{"compound": "HfNbC2", "space_group": "P4/mmm", "method": "PBEsol", "θD from elastic constants [K]": 641.5}
{"compound": "WGeV", "space_group": "I4mm", "method": "r2SCAN", "θD from elastic constants [K]": 357.5}